* Rh₄Co₆NiRu in P1̄: HSE12s magnetic moment per atom 1.64 μB per atom
* PbMoF₆ in P312, +3% [0001] uniaxial strain, lateral dimensions fixed: r²SCAN magnetic moment per atom 0.25 μB per atom
* Mn₂Mo₂Cr₃Ru in Pmmm: BEEF-vdW (remark: doubtful) magnetic moment per atom 0.42 μB per atom
* L12 Ni3Fe in Pm-3m, +4.5% biaxial strain in the (111) plane, other dimensions held: PBEsol magnetic moment per atom 1.21 μB per atom [observed: unstrained Ni3Fe (Cu3Au type, Pm-3m): saturation moment per atom = 1.2 μB (ordered, approximate)]